First-principles data

At the r2SCAN meta-GGA level, K2SBr6 (Fm-3m) shows an electron band mass of 0.34 m_0.